Calculated properties

crystal & space group & case & method & remark & result \\
\hline
Al$_{2}$O$_{3}$ on the cation-terminated (001) face of In$_{0.5}$Ga$_{0.5}$As & - & Al atom (bonded to 5 O at 1.83 to 1.95 Å and 1 F at 2.10 Å; bonded to the added F; 2.3 Å into the amorphous Al2O3 from the interface) at a Ga dangling bond (backed by two As and one O) with added F (charge 0; at the interface) in a stack & HSE06 ΔSCF & atoms' shifts narrowly missed their lab check; one small model of the interface; the alloy is an ordered stand-in; the frozen core made Al's shifts 12% off in test molecules & Al 2p core-level shift (CLS) referenced to the same atom in the defect-free cell 0.03 eV \\
cubic diamond (carbon) & - & Si$_{\mathrm{C}}$-V$_{\mathrm{C}}$, charge +1, spin 1/2, about C2h symmetry, nucleus: C with 4 C at 1.52 to 1.55 Å, 1.52 Å from the atom with the most spin, mean of 4 alike & r2SCAN on HSE06 geometries & - & spin density integrated over the atom's Voronoi cell 0.008 electrons \\
grain boundary diffusion of Pd along the Σ5 (210)[001] symmetric tilt grain boundary in fcc Cu & - & - & r²SCAN & this method missed its lab check & Arrhenius activation energy for diffusion along [001], including any point-defect formation term 1.21 eV; Arrhenius activation energy for diffusion along [1$\bar{2}$0], including any point-defect formation term 1.26 eV; activation energy difference relative to bulk diffusion, along the easiest direction -0.86 eV; segregation-corrected activation energy difference, Q$_{gb}$ + E$_{seg}$ − Q$_{bulk}$ (easiest direction) -1.21 eV \\
oxygen vacancy near the a-La$_{2}$O$_{3}$/a-HfO$_{2}$ interface & - & a-La$_{2}$O$_{3}$ side, 0.5 Å from interface 1, local coordination 1 Hf + 3 La & HSE & one site in one model & total spin moment in charge state 0 0.00 μB; shortest La-La distance across the vacancy in charge state 0 3.43 Å \\
a-InGaZnO (In:Ga:Zn = 2:1:3) & - & Zn atom (bonded to 4 O; 3.90 Å from the defect) at an O vacancy holding one H (charge +1; as H on metal; the missing O was bonded to 2 In and 2 Zn; nearest metals Zn at 1.8 Å, In at 2.0 Å, In at 2.5 Å, Zn at 2.7 Å and In at 3.5 Å) & r²SCAN & not checked against measurements; a learned potential made the glass; without the cell's charged background, about 0.2 eV higher per unit of positive charge; with the core hole its sign may differ & Zn 1s XPS binding energy shift (initial-state approximation) referenced to the mean of all Zn sites in the defect-free film 0.09 eV; Zn 1s binding energy shift in the initial-state approximation, relative to the same atom without the defect 0.01 eV \\
hydroxylated anatase TiO$_{2}$(001) surface (4.7 terminal OH/nm²) & - & C atom (bonded to 2 H and 2 C; one of 2 alike) of intact adsorbed BuOH, 0.78 nm⁻² coverage & HSE06 ΔSCF on r2SCAN+rVV10 geometries & not checked against measurements; the real surface's full reconstruction is left out & core-level C 1s binding-energy shift (relative to C bonded to 2 H and 2 C in gaseous BuOH, a mean over 2 such atoms) -0.07 eV \\
shorted FeCAP made of (001)-oriented Pca21 Hf$_{0.5}$Zr$_{0.5}$O$_{2}$ and (111)-oriented, tantalum-terminated TaN electrodes & - & 8 cation planes across the film, ordered alloy, misfit taken up by straining the rock-salt TaN, abrupt single-domain approximation, P measured from cubic fluorite, 1/2 N inserted per terminal cation at the top interface, upward polarization & LDA on r2SCAN+rVV10 geometries & the same calculation in HSE06 missed its lab check; an electrode reconstructed; the film became distorted at an interface & φ$_{Bn}$ at the interface where P points from the electrode into the film 0.86 eV; n-type Schottky barrier with polarisation pointing towards the interface 0.72 eV; hole barrier height for polarization directed away from the interface 3.11 eV; hole barrier Φ$_{h}$ at the interface with positive bound polarization charge 3.25 eV \\
(CH$_{3}$)$_{3}$CNH$_{2}$* → CH$_{3}$C(CH$_{2}$)(CH$_{3}$)NH$_{2}$* + H* on Ru(0001) with 0.6 p-cymene molecules per nm² preadsorbed & - & 1.59 nm² cell, cymene: p-cymene & rev-vdW-DF2 & this method missed its lab check on clean surfaces' barriers; any barrier to entering the layer is left out & E$_{TS}$ − E(gas-phase reactant) -0.60 eV \\
the transition state of the gas-phase protolysis Si(CH3)2(N(CH3)2)(OH) + H2O → Si(CH3)(N(CH3)2)(OH)2 + CH4 & - & singlet path & ωB97X-D3(BJ) & - & Si-C distance (breaking bond) 2.22 Å; Mayer bond order for the Si-C bond being cleaved 0.60; H-O distance (breaking bond) 1.22 Å; Mayer bond order for the H-O bond being cleaved 0.44; Si···O separation in the nascent bond 1.91 Å; Mayer bond order of the incipient Si···O bond 0.70 \\
amorphous Al2O3 on amorphous In3GaZn2O8 & - & Ga atom (bonded to 4 O at 1.78 to 1.92 Å; 2.6 Å from the defect's centre; 0.9 Å into the amorphous In3GaZn2O8 from the interface) at an O vacancy with added H (charge +3; 0.9 Å into the amorphous In3GaZn2O8 from the interface) in a stack & HSE06 ΔSCF & atoms' shifts narrowly missed their lab check; one small model of the interface; includes a wider rearrangement of the stack; atoms move off their sites; the passivant doesn't stay bonded at the defect & Ga 2p core-level shift (CLS) referenced to the same atom in the defect-free cell 1.03 eV \\
a-InGaZnO (In:Ga:Zn = 1:4:1) & - & O atom (bonded to 2 In and 1 Zn; 3.84 Å from the defect) at an O vacancy holding one H (charge -1; as H on metal; the missing O was bonded to 2 Ga and 1 Zn; nearest metals Zn at 1.6 Å, Ga at 1.7 Å, Ga at 1.9 Å, Ga at 3.2 Å and Ga at 3.2 Å) & HSE06 on r2SCAN geometries & such values missed their lab check; a learned potential made the glass; metals trap two of the electrons, and in HSE06 such forms are almost never as stable as charge +1 & ¹⁷O quadrupolar coupling constant C_Q 5.89 MHz \\
cubic hafnium carbide (HfC) & Fm$\bar{3}$m, cubic & stretched along [110], otherwise unconstrained & r²SCAN & - & minimum phonon frequency over q-points commensurate with a small supercell at a tensile strain of 15% (excluding acoustic modes at Γ, imaginary given as negative) 0.38 THz \\
(Zn, Sb) co-doped anatase TiO$_{2}$ (2 Zn_Ti + 4 Sb_Ti in 12 f.u.) & - & lowest arrangement found, stress-free, space group Cc & GGA-PBEsol & not checked against measurements & lowest non-acoustic phonon frequency at the gamma point (36-atom cell, LO-TO splitting omitted) 86 cm-1; maximum optical phonon frequency at Γ (36-atom cell, LO–TO splitting neglected) 826 cm-1 \\
polar orthorhombic (Pca21) ZrO2 with Ge on 6.25% of the cation sites and Ti on 6.25% of the cation sites & - & stress-free, one quasi-random Zr28Ge2Ti2O64 cell, uniform polarization reversal with the polar and spacer layers swapping roles & DFT-LDA & not checked against measurements; the polar phase is strongly distorted & ΔE between final and initial polarization states, E$_{final}$ − E$_{initial}$, with dopants kept on their original sites -0.2 meV per formula unit; ½ΔP on switching, c-axis component 44.2 μC/cm² \\
outward diffusion of N at the Al/Ni-terminated NiAl(110) surface & - & the most weakly bound atom of an adsorbed layer of 10.0 N atoms/nm² (7 per cell), with the others left on the surface, from its most stable site up to 2.15 Å deep to that on the surface & RPBE on rescaled rev-vdW-DF2 geometries & not checked against measurements; the layer reconstructs the surface, and other reconstructions may be lower; not the effective barrier, as the route passes a lower minimum that would trap the atom & energy of the saddle point relative to the starting site, without zero-point energy 0.94 eV \\
one H2O molecule on free-standing monolayer h-BN with a triangular 16-atom hole (ten B and six N) whose 12 rim atoms are replaced by O & - & TS for traversing the defect, its two faces distinct once relaxed, one named upper by convention & r2SCAN+rVV10 & - & calculated E$_{g}$ at Γ (112-atom periodic sheet) 4.86 eV \\
amorphous oxide of In and Ga in the atomic ratio 1:5 & - & Ga atom (bonded to 4 O; 2.29 Å from the defect) at an O vacancy (charge +2; the missing O was bonded to 3 Ga; nearest metals Ga at 2.1 Å, Ga at 2.3 Å, Ga at 2.7 Å, Ga at 2.7 Å and Ga at 3.8 Å) & r²SCAN & not checked against measurements; a learned potential made the glass; without the cell's charged background, about 0.2 eV higher per unit of positive charge; with the core hole its sign may differ & Ga 1s XPS binding energy shift (initial-state approximation) referenced to the mean of all Ga sites in the defect-free film 0.54 eV; Ga 1s binding energy shift in the initial-state approximation, relative to the same atom without the defect 0.40 eV \\
C-type yttrium oxide & - & Bi$_{\mathrm{Y}}$, Y site, CN = 6 (O), d$_{avg}$ = 2.28 Å, M = 0 μB (q = +2), 1 μB (q = +1) & HISS & one charge is never the lowest (negative U); the host also self-traps holes; such values missed their lab check & PL FWHM (0 K, hole capture, initial charge +1) 0.66 eV \\
a 2-atom Rh cluster on Mo(110), with half a layer of O in threefold hollows (2×1) & - & lowest form found, including any reaction with the surface & RPBE & the same calculation in r2SCAN+rVV10 missed its lab check; may include a change of the surface itself; it reacts with the surface, and a lower structure may well be missing & island binding energy per atom with respect to well-separated adatoms (> 0 if bound) 0.12 eV \\
gaseous InMe3(NCMe) & - & name: (acetonitrile)trimethylindium & G0W0@ωB97X-D3(BJ)//ωB97X-D3(BJ) & - & IE of occupied level 1, numbered from the top with degenerate levels merged 8.4 eV \\
hydroxylated ($\bar{1}$11) surface of monoclinic HfO$_{2}$ with 2.3 terminal OH/nm² and 2.3 bridging OH/nm² & - & band of the O-H stretch of hydrogen-bonded OH bonded to two Hf (one mode per cell) at the reacting site before the step O-H* + GaEt3 → O-GaEt2* + C2H6, 1.3 nm² per periodic cell & rev-vdW-DF2 & - & mean bond distance of the stretching bonds 1.012 Å \\
adsorbed Al(CH$_{3}$)$_{2}$I → adsorbed Al(CH$_{3}$)$_{2}$ + adsorbed I on η2-CuAl(001) with Al/Cu termination, lattice axes labelled so that b < c < a & - & - & harmonic transition-state theory on r2SCAN+rVV10//rev-vdW-DF2 & the same calculation in rev-vdW-DF2 missed its lab check on barriers & lg(k$_{fwd}$/s⁻¹) at 200 °C 8.5; lg(k$_{fwd}$/s⁻¹) at 300 °C 9.3; lg(k$_{fwd}$/s⁻¹) at 400 °C 9.8; common logarithm of the rate constant of the back reaction in s⁻¹ per site, at 300 °C and unit coverages 9.8; log10 of the reactive sticking coefficient at 300 °C 0.0 \\
aqueous reaction Si(NH$_{2}$)F$_{2}$-N(SiH$_{3}$)$_{2}$ + H$_{3}$PO$_{4}$ + H$_{3}$O⁺ (Si–N cleavage, silicon nitride cluster model) & - & extra explicit H2O: 3, etchant: 1 mol/L, preassociated, mechanism: associative & r2SCAN-D4/SMD//B3LYP-D4 & this method missed its lab check & ΔG of the reactant complex vs. separated reactants (25 °C) 13.3 kJ mol⁻¹; Gibbs energy change from the separated reactants to the first intermediate (adduct) at 25 °C -20.0 kJ mol⁻¹; ΔG(separated reactants → transition state 2) for forming the Si–O bond at 25 °C -12.5 kJ mol⁻¹; G$_{rel}$ of intermediate 2 (adduct, 25 °C, reference: reactants at infinite separation) -27.7 kJ mol⁻¹; free energy of the third activated complex (H transfer) relative to the sum of the individual reactant free energies at 25 °C -4.1 kJ mol⁻¹; free energy of adduct intermediate IM3 with respect to the isolated reactants at 25 °C -50.7 kJ mol⁻¹ \\
N at the [1$\bar{1}$0] Σ19 (116) symmetric tilt grain boundary in bcc W & - & 1 solute atom per 0.62 nm² & GGA-PBEsol & only its sign in r2SCAN was checked against measurements & effect of solute on work of separation, per solute atom, Rice-Wang (positive = cohesion-enhancing, negative = embrittling), ground-state solute site on either fracture surface -1.07 eV \\